DFT results

Within HSE06, tetragonal InGa$_2$Al$_2$As$_5$ (I$\bar{4}$m2) (+3% uniaxial deformation along [110], cell otherwise fixed) (remark: without LO-TO splitting) is found to have a highest Γ-point phonon frequency of 373 cm^-1.
orthorhombic Ti$_2$ZnGe$_3$ (Amm2) was studied in PET-OMAD-S (machine-learned potential) (remark: without LO-TO splitting), where its highest Γ-point phonon frequency equals 307 cm^-1.
Within r2SCAN, rhombohedral Ca$_3$MoO$_6$ (R3) (remark: without LO-TO splitting) is found to have a highest Γ-point phonon frequency of 774 cm^-1.
monoclinic KBr$_2$ (C2/m) ((100) in-plane biaxial strain of +4.5%, no out-of-plane cell relaxation) was studied in r2SCAN (remark: without LO-TO splitting), where its highest Γ-point phonon frequency equals 192 cm^-1.
tetragonal TaPd$_2$Ni (P4/mmm) was studied in EAM (force field) (remark: doubtful: it relaxed to a cell whose proportions differ from the given one's by over 8%; without LO-TO splitting), where its highest Γ-point phonon frequency equals 234 cm^-1.
triclinic AuGaTe$_2$ (P1) (biaxial ε$_∥$ = +1%, (001) plane) was studied in PET-OMat-S+D3(BJ) (machine-learned potential) (remark: without LO-TO splitting), where its highest Γ-point phonon frequency equals 234 cm^-1.
Within CHGNet 0.3.0 (machine-learned potential), triclinic CuSnF$_6$ (P$\bar{1}$) (-4.5% uniaxial deformation along [010], cell otherwise fixed) (remark: without LO-TO splitting) is found to have a highest Γ-point phonon frequency of 538 cm^-1.
Within PBEsol, cubic MgScCu$_2$ (Fm$\bar{3}$m) (biaxial ε$_∥$ = +2%, (111) plane) (remark: without LO-TO splitting) is found to have a highest Γ-point phonon frequency of 279 cm^-1.
monoclinic CdZn$_3$Se$_2$Te$_2$ (Pm) (biaxial ε$_∥$ = -3.6%, (010) plane) was studied in Stillinger-Weber (force field) (remark: without LO-TO splitting), where its highest Γ-point phonon frequency equals 315 cm^-1.
Within PET-OMat-S (machine-learned potential), TaNb2Mo3 (Cmmm) (remark: without LO-TO splitting) is found to have a highest Γ-point phonon frequency of 228 cm^-1.
Within r2SCAN, rhombohedral trimagnesium dinitride (R$\bar{3}$c) (at 4 gigapascals) (remark: without LO-TO splitting) is found to have a highest Γ-point phonon frequency of 601 cm^-1.
tetragonal RbCdP (P4/nmm) was studied in r2SCAN (remark: without LO-TO splitting), where its highest Γ-point phonon frequency equals 247 cm^-1.
NiCuIn4 (P4/mmm) (at 3 GPa) was studied in PBEsol (remark: without LO-TO splitting), where its highest Γ-point phonon frequency equals 210 cm^-1.
V2Pd (Fmmm) was studied in PBEsol (remark: without LO-TO splitting), where its highest Γ-point phonon frequency equals 309 cm^-1.
triclinic ZnAl$_2$SeTe$_3$ (P1) was studied in r2SCAN (remark: without LO-TO splitting), where its highest Γ-point phonon frequency equals 346 cm^-1.
Within PBEsol, orthorhombic CaTi$_2$N$_3$ (Immm) (remark: without LO-TO splitting) is found to have a highest Γ-point phonon frequency of 683 cm^-1.
Co2GaGe (Fm-3m) (+4.5% biaxial strain in the (001) plane, other dimensions held) was studied in r2SCAN (remark: without LO-TO splitting), where its highest Γ-point phonon frequency equals 190 cm^-1.
Cd2ZnSeTe2 (I-4m2) (+3.6% shear strain between [001] and [100]) was studied in HSE06 (remark: without LO-TO splitting), where its highest Γ-point phonon frequency equals 186 cm^-1.
Within r2SCAN, tetragonal TiNbO$_4$ (I$\bar{4}$m2) (+1% uniaxial deformation along [001]) (remark: without LO-TO splitting) is found to have a highest Γ-point phonon frequency of 628 cm^-1.
Within PET-OMat-S+D3(BJ) (machine-learned potential), RbKAu2Se2 (P-3m1) (remark: without LO-TO splitting) is found to have a highest Γ-point phonon frequency of 146 cm^-1.
Within GFN1-xTB (tight binding), W3MoS5Se3 (P3m1) (remark: doubtful: it relaxed to a cell whose proportions differ from the given one's by over 8%; without LO-TO splitting) is found to have a highest Γ-point phonon frequency of 423 cm^-1.
Within PET-OMat-S (machine-learned potential), tetragonal Cu$_8$Co (I4/mmm) (lattice parameters set to Cu$_8$Al values) (remark: without LO-TO splitting) is found to have a highest Γ-point phonon frequency of 215 cm^-1.
rhombohedral Ga$_3$Al$_2$P$_4$Sb (R3m) was studied in GFN1-xTB (tight binding) (remark: without LO-TO splitting), where its highest Γ-point phonon frequency equals 391 cm^-1.
Within PBEsol, orthorhombic Ga$_2$Al$_2$As$_3$Sb (Cmm2) (+1% uniaxial deformation along [010]) (remark: without LO-TO splitting) is found to have a highest Γ-point phonon frequency of 353 cm^-1.
Within HSE06, tetragonal Ta$_2$CuAl (I4/mmm) (remark: without LO-TO splitting) is found to have a highest Γ-point phonon frequency of 355 cm^-1.
monoclinic Sr$_2$SnPbSi (Pm) (biaxial ε$_∥$ = +1.2%, (010) plane) was studied in r2SCAN (remark: without LO-TO splitting), where its highest Γ-point phonon frequency equals 276 cm^-1.
Within SevenNet-0 (machine-learned potential), rhombohedral Ba$_4$SrTe$_5$ (R$\bar{3}$m) (+3.6% uniaxial deformation along [0001], cell otherwise fixed) (remark: without LO-TO splitting) is found to have a highest Γ-point phonon frequency of 117 cm^-1.
monoclinic InGa$_3$NAs$_3$ (Pm) was studied in PBEsol (remark: without LO-TO splitting), where its highest Γ-point phonon frequency equals 536 cm^-1.
Within r2SCAN, tetragonal LiCa$_2$AlO$_4$ (I$\bar{4}$2m) (remark: without LO-TO splitting) is found to have a highest Γ-point phonon frequency of 672 cm^-1.
Within HSE06, rhombohedral Ba$_2$LaTaO$_6$ (R$\bar{3}$) (+2.4% uniaxial deformation along [1$\bar{1}$00], cell otherwise fixed) (remark: without LO-TO splitting) is found to have a highest Γ-point phonon frequency of 773 cm^-1.
orthorhombic Mn$_3$Pb (Cmcm) was studied in r2SCAN (remark: doubtful; without LO-TO splitting), where its highest Γ-point phonon frequency equals 209 cm^-1.
Within PBEsol+D3, antiperovskite Sr$_3$SnO (remark: without LO-TO splitting) is found to have a highest Γ-point phonon frequency of 272 cm^-1.